{"compound": "amorphous InGaZnO4 of low density (4.75 g/cm³)", "system": "O atom (bonded to 2 Ga and 1 Zn; 3.00 Å from the defect) at an O vacancy holding two H (charge +2; as one H on metal and a hydroxyl; the missing O was bonded to 1 In, 1 Ga and 1 Zn; nearest metals Ga at 1.8 Å, In at 2.1 Å, Zn at 2.6 Å, Ga at 3.1 Å and Zn at 3.8 Å)", "method": "HSE06 on r2SCAN geometries", "remark": "such values missed their lab check; a learned potential made the glass", "C_Q(¹⁷O) [MHz]": 5.59}